| crystal | symmetry | system | functional | remark | result |
|---|---|---|---|---|---|
| MoNb3Ru2 | P4/mmm, #123 | - | GGA-PBEsol | - | C44 78.97 GPa; ν_H 0.357; aggregate compressional wave velocity V_P 5.867 km/s; v_t (polycrystal) 2.766 km/s; Debye temperature Θ_D from the average sound velocity 369.9 K |
| TiFeCuAl | F-43m | - | EAM (force field) | - | G_VRH 28.12 GPa; Young's modulus (Voigt–Reuss–Hill average) 76.59 GPa; C11 101.5 GPa; C12 87.91 GPa; C44 64.72 GPa; ν_H 0.362 |
| F6InMnV | P312, #149 | neutral F interstitial, 27-atom simulation cell | PBE0 | doubtful | computed maximum bandgap in the neighbourhood of the Fermi energy 1.974 eV |
| potassium polonide (K2Po) | Fm-3m, #225 | - | HSE | - | computed minimum direct energy gap 2.328 eV |